Simulation summary

1. high-pressure clinoenstatite (magnesium metasilicate), substitutional silver impurity at the silicon site (Ag_{Si}), site fraction 1/8: r2SCAN+rVV10 (remark: doubtful: it includes the strain energy of another functional's geometry) ΔE_sub 11.89 eV
2. cotunnite hafnia (Pnma): DD-PBE0 computed largest energy gap near the Fermi level 5.157 eV, computed HOMO-LUMO gap 5.157 eV; vs observed: HfO2 (phase not stated): band gap = 5.8 eV (approximate)
3. Mn4Fe3NiGe4 (Imm2): DFT-HSE06 computed band gap 0.00 eV
4. CuPS (Pnma), (010) surface plane, d_slab = 3.5 Å: PET-OMAD-S (machine-learned potential) surface energy γ 0.46 J/m²
5. ordered ZrSe0.5Te1.5 (P-3m1): rVV10 formation energy from the elements -0.95 eV/atom
6. Ga2AlAs3 (C2), (100) surface plane, d_slab = 6.0 Å: PBEsol+D3 ionization energy 5.08 eV
7. dicesium uranyl tetrachloride (C2/m), neutral oxygen vacancy (V_{O}), periodic cell with 36 atoms: DFT-r2SCAN net spin magnetization integrated over the cell 2 Bohr magnetons, maximum local spin moment 1.605 Bohr magnetons
8. Al2B6N5P3 (P3m1), substitutional germanium impurity at the phosphorus site (Ge_{P}) (site 1 of 3), x_Ge = 16.7%: DFT (LDA) computed HOMO-LUMO gap 0.000 eV
9. Zr2TiCu (P4/mmm), (110) surface plane, d_slab = 10.8 Å: DFT-HSE06 (remark: doubtful) electronic density of states near the Fermi level (within about 0.2 eV) 0.885 states/eV per atom
10. RbBaBr3 (Pmmn), (100) surface plane, d_slab = 7.3 Å: HSE12s computed minimum direct energy gap 4.913 eV
11. Rh6In3B2Sn2 (P-62m), neutral In-on-Sn antisite, 26-atom cell: DFT-HSE06 electronic density of states near the Fermi level (within about 0.4 eV) 0.292 states/eV per atom
12. antifluorite magnesium germanide, substitutional calcium impurity at the magnesium site (Ca_{Mg}), site fraction 1/16: PBEsol0 computed largest energy gap near the Fermi level 1.244 eV, computed HOMO-LUMO gap 1.244 eV; vs observed: undoped Mg2Ge (CaF2 type, Fm-3m): band gap = 0.57 eV (indirect, optical)